With PBE, we obtain for rhombohedral ScInO$_3$ in R3c (-3% biaxial strain in the (0001) plane) (remark: without LO-TO splitting) a highest zone-center phonon of 645 cm⁻¹.

With PET-OMat-S (machine-learned potential), we obtain for orthorhombic TiWO$_5$ in Amm2 (remark: without LO-TO splitting) a highest zone-center phonon of 808 cm⁻¹.